Simulation summary

With SCAN, we obtain for Cs4Zn2SnSi (Amm2) an energy of mixing from Cs2ZnSi and Cs2ZnSn in the Cmcm structure of -2.688 meV/atom.